Computed values

* Bi4Sb2SeTe8, sheet: DFT (r2SCAN) electron affinity 4.42 eV
* BaCuP2O7 (space group P-1, no. 2), neutral O vacancy defect (site 6 of 7), periodic cell with 44 atoms: DFT-PBEsol (remark: doubtful: two programs disagree under PBEsol) net spin moment of the cell 4 μB
* HfSSe (space group C2/c, no. 15), sheet, layer count 2: r2SCAN+D3(BJ) hole mass (harmonic mean over directions) 0.239 m_e
* WC-type ZrTe: DFT (LDA) density of states within about 0.4 eV of the Fermi level 0.298 states/eV per atom
* SrFeO2Cl (space group C2/m, no. 12): DFT-PBEsol (remark: not the ground state) lowest optical phonon at the zone centre (negative if imaginary) 75.90 cm⁻¹
* Ru5Rh (space group R32, no. 155), neutral Rh vacancy defect, Ru-rich case, periodic cell with 24 atoms: hybrid DFT (HSE06) (remark: doubtful: it includes the strain energy of another functional's geometry) formation energy 3.23 eV
* Sc5NO5 (space group C2/m, no. 12): SevenNet-0 (machine-learned potential) lowest optical phonon at the zone centre (negative if imaginary) 118.8 cm⁻¹
* HfSnO4 (space group I4_1/amd, no. 141): DFT (r2SCAN) (remark: doubtful) hole mass (harmonic mean over directions) 1.640 m_e